DFT results

Within rev-vdW-DF2, an ordered monolayer of the carboxylic acid C12H24O3 (R-COOH → RCOO* + ½ H2, R = 11-hydroxyundecyl) on clean RuAl(110) (3.19 molecules/nm², 2 per cell) (remark: this kind of calculation missed its lab check; r2SCAN+rVV10's magnetism here may be an artefact; such changes were mostly too negative) is found to have a change in work function on coating of -1.10 eV.

Within r2SCAN+rVV10 on rev-vdW-DF2 geometries, an ordered monolayer of the carboxylic acid C8H8O2 (R-COOH → RCOO* + H*, R = benzyl, H* on a surface anion) on clean GaN(10-10) (4.06 molecules/nm², 2 per cell) (remark: this kind of calculation missed its lab check; such changes were mostly too negative) is found to have a change in work function on coating (the step in the vacuum level, with no band bending) of -0.76 eV.

Within r2SCAN+rVV10 on rev-vdW-DF2 geometries, an ordered monolayer of the amine C10H6F17N (R-NH2 → RNH2*, R = 1H,1H,2H,2H-perfluorodecyl) on clean MgO(100) (2.84 molecules/nm², 1 per cell) (remark: this kind of calculation missed its lab check; such changes were mostly too negative) is found to have a change in work function on coating (the step in the vacuum level, with no band bending) of -0.51 eV.

Within optB88-vdW on rev-vdW-DF2 geometries, an ordered monolayer of the thiol C10H5F17S (R-SH → RS* + H*, R = 1H,1H,2H,2H-perfluorodecyl, H* on a surface anion) on bare TiO2(110) in the rutile structure (2.09 molecules/nm², 2 per cell) (remark: this kind of calculation missed its lab check; sensitive to the slab's thickness; such changes were mostly too negative) is found to have a change in work function on coating (the step in the vacuum level, with no band bending) of -0.08 eV.

An ordered monolayer of the carboxylic acid C5H10O2 (R-COOH → RCOO* + ½ H2, R = butyl) on bare β-Mo2N(001) (5.54 molecules per nm², 1 per cell) was studied in optB88-vdW on rev-vdW-DF2 geometries (remark: this kind of calculation missed its lab check; r2SCAN+rVV10's magnetism here may be an artefact; such changes were mostly too negative; noisy by about 0.05 eV), where its change in work function on coating equals -0.98 eV.

Within BEEF-vdW on rev-vdW-DF2 geometries, an ordered monolayer of the phosphonic acid C12H11O3P (R-PO(OH)2 → RPO3H* + H*, R = biphenyl-4-yl, H* on a surface anion) on clean wurtzite ZnO(10-10) (2.98 molecules/nm², 1 per cell) (remark: this kind of calculation missed its lab check; such changes were mostly too negative) is found to have a change in work function on coating (the step in the vacuum level, with no band bending) of -0.46 eV.

Within rev-vdW-DF2, an ordered monolayer of the amine C6H7N (R-NH2 → RNH2*, R = phenyl) on clean (1-102) facet of α-phase Al2O3 (4.11 molecules/nm², 2 per cell) (remark: this kind of calculation missed its lab check; such changes were mostly too negative) is found to have a change in work function on coating (the step in the vacuum level, with no band bending) of -1.77 eV.

Within optB88-vdW on rev-vdW-DF2 geometries, an ordered monolayer of the thiol C11H25NS (R-SH → RS* + H*, R = 11-aminoundecyl, H* on a surface anion) on pristine m-WO3(001) (1.84 molecules/nm², 1 per cell) (remark: this kind of calculation missed its lab check; such changes were mostly too negative; protons moved, so the layer isn't quite the equation's product) is found to have a change in work function on coating (the step in the vacuum level, with no band bending) of -1.62 eV.

An ordered monolayer of the phosphonic acid C12H24F3O3P (R-PO(OH)2 → RPO3H* + ½ H2, R = 12,12,12-trifluorododecyl) on pristine Au(111) (3.92 molecules/nm², 2 per cell) was studied in r2SCAN+rVV10 on rev-vdW-DF2 geometries (remark: this kind of calculation missed its lab check; such changes were mostly too negative; without the herringbone reconstruction), where its change in work function on coating equals 0.65 eV.

An ordered monolayer of the phosphonic acid C11H26NO3P (R-PO(OH)2 → RPO3H* + ½ H2, R = 11-aminoundecyl) on pristine Mo(110) (4.77 molecules/nm², 1 per cell) was studied in rev-vdW-DF2 (remark: this kind of calculation missed its lab check; such changes were mostly too negative; its size may be too small, as electrons can leak through the layer), where its change in work function on coating equals -3.28 eV.

An ordered monolayer of the carboxylic acid C9H18O2 (R-COOH → RCOO* + H*, R = octyl, H* on a surface anion) on bare GeO2(110) in the rutile structure (2.8 molecules/nm², 1 per cell) was studied in r2SCAN+rVV10 on rev-vdW-DF2 geometries (remark: this kind of calculation missed its lab check; sensitive to the slab's thickness; such changes were mostly too negative), where its change in work function on coating (the step in the vacuum level, with no band bending) equals -2.69 eV.

Within optB88-vdW on rev-vdW-DF2 geometries, an ordered monolayer of the carboxylic acid C7HF5O2 (R-COOH → RCOO* + ½ H2, R = pentafluorophenyl) on bare NiAl(110) (2.89 molecules per nm², 1 per cell) (remark: this kind of calculation missed its lab check; such changes were mostly too negative; noisy by about 0.05 eV) is found to have a change in work function on coating of -0.26 eV.

An ordered monolayer of the thiol C4H10S (R-SH → RS* + ½ H2, R = butyl) on bare CoSi2(111), ending in a Si-Co-Si trilayer (4.1 molecules/nm², 2 per cell) was studied in rev-vdW-DF2 (remark: this kind of calculation missed its lab check; such changes were mostly too negative), where its change in work function on coating equals -1.82 eV.

Within r2SCAN+rVV10 on rev-vdW-DF2 geometries, an ordered monolayer of the alcohol C8H18O (R-OH → RO* + H*, R = octyl, H* on a surface anion) on bare tetragonal SrTiO3(001), TiO2-ended (3.3 molecules/nm², 1 per cell) (remark: this kind of calculation missed its lab check; such changes were mostly too negative) is found to have a change in work function on coating (the step in the vacuum level, with no band bending) of -0.57 eV.

Within BEEF-vdW on rev-vdW-DF2 geometries, an ordered monolayer of the carboxylic acid C13H23F3O2 (R-COOH → RCOO* + H*, R = 12,12,12-trifluorododecyl, H* on a surface anion) on bare SnO2(110) in the rutile structure (4.66 molecules/nm², 2 per cell) (remark: this kind of calculation missed its lab check; sensitive to the slab's thickness; such changes were mostly too negative; not every molecule is bonded to the surface; protons moved, so the layer isn't quite the equation's product) is found to have a change in work function on coating (the step in the vacuum level, with no band bending) of -0.27 eV.

An ordered monolayer of the thiol C11H24OS (R-SH → RS* + ½ H2, R = 11-hydroxyundecyl) on bare Ni(111) (4.81 molecules per nm², 1 per cell) was studied in optB88-vdW on rev-vdW-DF2 geometries (remark: this kind of calculation missed its lab check; such changes were mostly too negative; noisy by about 0.05 eV), where its change in work function on coating equals -2.59 eV.

An ordered monolayer of the silanetriol C12H28O3Si (O-H* + R-Si(OH)3 → O-Si(OH)2R* + H2O, R = dodecyl) on hydroxylated monoclinic HfO2(-111) with 2.3 terminal and 2.3 bridging OH per nm² (2.29 molecules/nm², 1 per cell) was studied in BEEF-vdW on rev-vdW-DF2 geometries (remark: this kind of calculation missed its lab check; such changes were mostly too negative; the silanes aren't cross-linked; protons moved, so the layer isn't quite the equation's product; includes a rearrangement of the surface), where its change in work function on coating (the step in the vacuum level, with no band bending) equals -1.30 eV.

Within r2SCAN+rVV10 on rev-vdW-DF2 geometries, an ordered monolayer of the aminosilane C10H17NSi (O-H* + R-SiMe2(NMe2) → O-SiMe2R* + HNMe2, R = phenyl) on hydroxylated monoclinic-phase ZrO2 (-111), bridging OH density 4.5 per nm² (2.25 molecules/nm², 1 per cell) (remark: this kind of calculation missed its lab check; such changes were mostly too negative) is found to have a change in work function on coating (the step in the vacuum level, with no band bending) of -0.46 eV.

An ordered monolayer of the carboxylic acid C8H8O2 (R-COOH → RCOO* + ½ H2, R = benzyl) on pristine Ta(110) (5.21 molecules/nm², 2 per cell) was studied in BEEF-vdW on rev-vdW-DF2 geometries (remark: this kind of calculation missed its lab check; such changes were mostly too negative; a carboxylate has bent over, and binds through its carbon too), where its change in work function on coating equals -1.02 eV.

An ordered monolayer of the amine C6H7N (R-NH2 → RNH2*, R = phenyl) on clean β-Ga2O3(010) slab (4.37 molecules/nm², 3 per cell) was studied in optB88-vdW on rev-vdW-DF2 geometries (remark: this kind of calculation missed its lab check; such changes were mostly too negative), where its change in work function on coating (the step in the vacuum level, with no band bending) equals -2.18 eV.

An ordered monolayer of the sulfonic acid C8H18O3S (R-SO3H → RSO3* + H*, R = octyl, H* on a surface anion) on bare AlN(10-10) (3.24 molecules per nm², 1 per cell) was studied in BEEF-vdW on rev-vdW-DF2 geometries (remark: this kind of calculation missed its lab check; such changes were mostly too negative), where its change in work function on coating (the step in the vacuum level, with no band bending) equals -0.65 eV.

An ordered monolayer of the alcohol C10H5F17O (R-OH → RO* + ½ H2, R = 1H,1H,2H,2H-perfluorodecyl) on clean TiN(100) (3.74 molecules/nm², 2 per cell) was studied in optB88-vdW on rev-vdW-DF2 geometries (remark: this kind of calculation missed its lab check; such changes were mostly too negative; noisy by about 0.05 eV), where its change in work function on coating equals 1.96 eV.

Within BEEF-vdW on rev-vdW-DF2 geometries, an ordered monolayer of the thiol C8H18S (R-SH → RS* + ½ H2, R = octyl) on bare WC(0001), ending in W (3.9 molecules/nm², 2 per cell) (remark: this kind of calculation missed its lab check; such changes were mostly too negative) is found to have a change in work function on coating of -2.10 eV.

Within optB88-vdW on rev-vdW-DF2 geometries, an ordered monolayer of the carboxylic acid C9H18O2 (R-COOH → RCOO* + ½ H2, R = octyl) on bare ZrN(100) (4.77 molecules per nm², 1 per cell) (remark: this kind of calculation missed its lab check; such changes were mostly too negative; noisy by about 0.05 eV) is found to have a change in work function on coating of 0.20 eV.

An ordered monolayer of the amine C12H27N (R-NH2 → RNH2*, R = dodecyl) on pristine Pt(111) (5 molecules/nm², 1 per cell) was studied in rev-vdW-DF2 (remark: this kind of calculation missed its lab check; such changes were mostly too negative), where its change in work function on coating equals -3.69 eV.

An ordered monolayer of C6H6O (R-OH → RO* + ½ H2, R = phenyl) on pristine Ag(111) (4.63 molecules/nm², 2 per cell) was studied in r2SCAN+rVV10 on rev-vdW-DF2 geometries (remark: this kind of calculation missed its lab check; such changes were mostly too negative), where its change in work function on coating equals 0.01 eV.

Within rev-vdW-DF2, an ordered monolayer of the thiol C6HF5S (R-SH → RS* + ½ H2, R = pentafluorophenyl) on pristine Ir(111) (2.62 molecules/nm², 1 per cell) (remark: this kind of calculation missed its lab check; such changes were mostly too negative; a ring has leant over, and binds through its carbons) is found to have a change in work function on coating of -0.27 eV.

An ordered monolayer of the thiol C6H6S (R-SH → RS* + H*, R = phenyl, H* on a surface anion) on clean hexagonal La2O3(0001) (4.99 molecules/nm², 2 per cell) was studied in BEEF-vdW on rev-vdW-DF2 geometries (remark: this kind of calculation missed its lab check; such changes were mostly too negative; includes a rearrangement of the surface), where its change in work function on coating (the step in the vacuum level, with no band bending) equals 0.20 eV.

Within r2SCAN+rVV10 on rev-vdW-DF2 geometries, an ordered monolayer of the amine C18H39N (R-NH2 → RNH2*, R = octadecyl) on bare tetragonal W2N(001), of the β-Mo2N type (3.64 molecules per nm², 2 per cell) (remark: this kind of calculation missed its lab check; such changes were mostly too negative) is found to have a change in work function on coating of -2.14 eV.

An ordered monolayer of the thiol C8H18S (R-SH → RS* + H*, R = octyl, H* on a surface anion) on clean RuO2(110) (3.4 molecules/nm², 2 per cell) was studied in rev-vdW-DF2 (remark: this kind of calculation missed its lab check; r2SCAN+rVV10's magnetism here may be an artefact; such changes were mostly too negative; without spin, though the layer may be magnetic), where its change in work function on coating equals -0.85 eV.

An ordered monolayer of the carboxylic acid C19H38O2 (R-COOH → RCOO* + ½ H2, R = octadecyl) on pristine Co(0001) (4.76 molecules/nm², 1 per cell) was studied in rev-vdW-DF2 (remark: this kind of calculation missed its lab check; such changes were mostly too negative), where its change in work function on coating equals -1.67 eV.

An ordered monolayer of the amine C8H19N (R-NH2 → RNH2*, R = octyl) on pristine Rh(111) (4.02 molecules/nm², 1 per cell) was studied in BEEF-vdW on rev-vdW-DF2 geometries (remark: this kind of calculation missed its lab check; such changes were mostly too negative), where its change in work function on coating equals -2.80 eV.